Computed values

Task: estimate the r²SCAN result for Ga2CdO2 [Cmc2_1].
Answer: magnetic moment 0.00 μB/atom

Task: estimate the r²SCAN result for CuBS2 [Pmc2_1].
Answer: ρ_calc 4.07 g/cc, energy above the convex hull of competing phases 44 meV per atom and cohesive energy of the solid 4.40 eV per atom

Task: estimate the r²SCAN result for Y3B2 [P-6m2].
Answer: cell volume per atom 20.1 Å^3/atom

Q: What does r²SCAN give for SnZrGe2 [Cmcm]?
A: The formation energy per atom is -0.32 eV per atom.

Task: estimate the r²SCAN result for VTa3 [Immm].
Answer: magnetic moment 0.00 μB/atom

Q: What does r2SCAN+rVV10 give for MnSi2Bi [P1]?
A: The magnetic moment is 0.01 μB/atom.

Task: estimate the the relaxation of a second structure type (r2SCAN) result for CaNaP [P4/nmm].
Answer: DFT-calculated bandgap Eg of the half-Heusler polymorph 2.21 eV

Task: estimate the G₀W₀@r2SCAN (with r2SCAN's spin-orbit coupling added) result for SbO2 [R3m].
Answer: theoretical G0W0+SOC direct band gap 3.48 eV and theoretical offset of the smallest direct gap above the band gap in G0W0 with SOC 0.12 eV